formula; space group; theory; result
TiGaAl2; I4/mmm; GGA-PBEsol; "ρ_ph(300 K) along the most conductive axis 9.73 μΩ cm; resistivity anisotropy ρ_max/ρ_min 1.15; electron-phonon resistivity at 77 K in the Ziman approximation 0.95 μΩ cm; phonon-limited TCR at 300 K 0.40 % per K; Drude relaxation time at 300 K 24.5 fs; ħω_p (PBEsol) 4.43 eV"
Pd5TlAs; P4/mmm; GGA-PBEsol; "ρ_ph(300 K) along the most conductive axis 9.62 μΩ cm; resistivity anisotropy ρ_max/ρ_min 1.60; electron-phonon resistivity at 77 K in the Ziman approximation 2.40 μΩ cm; phonon-limited TCR at 300 K 0.35 % per K; Drude relaxation time at 300 K 38.7 fs; ħω_p (PBEsol) 3.14 eV"
Mg2Rh3Al2; I4/mmm; GGA-PBEsol; "ρ_ph(300 K) along the most conductive axis 3.12 μΩ cm; resistivity anisotropy ρ_max/ρ_min 1.18; electron-phonon resistivity at 77 K in the Ziman approximation 0.35 μΩ cm; phonon-limited TCR at 300 K 0.40 % per K; Drude relaxation time at 300 K 70.4 fs; ħω_p (PBEsol) 4.60 eV"
Th3OsIr2Sn3; P-62m; GGA-PBEsol; "ρ_ph(300 K) along the most conductive axis 35.36 μΩ cm; resistivity anisotropy ρ_max/ρ_min 2.17; electron-phonon resistivity at 77 K in the Ziman approximation 11.20 μΩ cm; phonon-limited TCR at 300 K 0.35 % per K; Drude relaxation time at 300 K 11.9 fs; ħω_p (PBEsol) 2.73 eV"
PdPtCuBe; P4/nmm; r²SCAN; "ρ_ph(300 K) along the most conductive axis 4.91 μΩ cm; resistivity anisotropy ρ_max/ρ_min 1.11; phonon-limited resistivity at 77 K from the Ziman formula (r2SCAN) 0.78 μΩ cm; r2SCAN phonon-limited TCR at 300 K 0.381 % per K; r2SCAN Drude scattering time τ at 300 K 24.9 fs; ħω_p (r²SCAN) 6.22 eV"
tetragonal diplatinum silicide; -; GGA-PBEsol; "ρ_ph(300 K) along the most conductive axis 3.47 μΩ cm; resistivity anisotropy ρ_max/ρ_min 1.35; electron-phonon resistivity at 77 K in the Ziman approximation 0.79 μΩ cm; phonon-limited TCR at 300 K 0.36 % per K; Drude relaxation time at 300 K 22.1 fs; ħω_p (PBEsol) 7.26 eV"
NaMg2Pd2Pt; P4/mmm; r²SCAN; "ρ_ph(300 K) along the most conductive axis 3.10 μΩ cm; resistivity anisotropy ρ_max/ρ_min 2.13; phonon-limited resistivity at 77 K from the Ziman formula (r2SCAN) 0.72 μΩ cm; r2SCAN phonon-limited TCR at 300 K 0.354 % per K; r2SCAN Drude scattering time τ at 300 K 34.9 fs; ħω_p (r²SCAN) 6.10 eV"
HfTiN; Cmmm; GGA-PBEsol; "ρ_ph(300 K) along the most conductive axis 14.95 μΩ cm; resistivity anisotropy ρ_max/ρ_min 3.01; square-wire resistivity ρ (w = 8 nm, T = 300 K) 20.7 μΩ cm"
cubic Laves phase LuAl2; Fd-3m; GGA-PBEsol; "ρ_ph(300 K) along the most conductive axis 24.39 μΩ cm; resistivity anisotropy ρ_max/ρ_min 1.00; electron-phonon resistivity at 77 K in the Ziman approximation 3.40 μΩ cm; phonon-limited TCR at 300 K 0.38 % per K; Drude relaxation time at 300 K 11.5 fs; ħω_p (PBEsol) 4.18 eV"
NbTc2Ge; Fm-3m; GGA-PBEsol; "ρ_ph(300 K) along the most conductive axis 15.94 μΩ cm; resistivity anisotropy ρ_max/ρ_min 1.00; electron-phonon resistivity at 77 K in the Ziman approximation 2.08 μΩ cm; phonon-limited TCR at 300 K 0.37 % per K; Drude relaxation time at 300 K 15.9 fs; ħω_p (PBEsol) 4.39 eV"
YPd2Si2; I4/mmm; GGA-PBEsol; "ρ_ph(300 K) along the most conductive axis 9.13 μΩ cm; resistivity anisotropy ρ_max/ρ_min 2.40; electron-phonon resistivity at 77 K in the Ziman approximation 2.44 μΩ cm; phonon-limited TCR at 300 K 0.368 % per K; Drude relaxation time at 300 K 11.0 fs; ħω_p (PBEsol) 5.44 eV"
hafnium indium carbide MAX phase; -; GGA-PBEsol; "ρ_ph(300 K) along the most conductive axis 8.99 μΩ cm; resistivity anisotropy ρ_max/ρ_min 4.92; electron-phonon resistivity at 77 K in the Ziman approximation 1.90 μΩ cm; phonon-limited TCR at 300 K 0.38 % per K; Drude relaxation time at 300 K 24.2 fs; ħω_p (PBEsol) 4.06 eV"
NiTe (nickel(II) telluride); R3m; GGA-PBEsol; "ρ_ph(300 K) along the most conductive axis 13.03 μΩ cm; resistivity anisotropy ρ_max/ρ_min 3.24; electron-phonon resistivity at 77 K in the Ziman approximation 4.22 μΩ cm; phonon-limited TCR at 300 K 0.36 % per K; Drude relaxation time at 300 K 14.0 fs; ħω_p (PBEsol) 3.80 eV"
NbMoH4; P4/mmm; r²SCAN; ρ_ph(300 K) along the most conductive axis 17.89 μΩ cm
Li2Pt; P-3m1; r²SCAN; "ρ_ph(300 K) along the most conductive axis 2.78 μΩ cm; resistivity anisotropy ρ_max/ρ_min 5.49; phonon-limited resistivity at 77 K from the Ziman formula (r2SCAN) 1.07 μΩ cm; r2SCAN phonon-limited TCR at 300 K 0.37 % per K; r2SCAN Drude scattering time τ at 300 K 23.0 fs; ħω_p (r²SCAN) 5.90 eV"
AlB2; P6/mmm; GGA-PBEsol; "ρ_ph(300 K) along the most conductive axis 3.32 μΩ cm; resistivity anisotropy ρ_max/ρ_min 1.15; square-wire resistivity ρ (w = 8 nm, T = 300 K) 12.3 μΩ cm"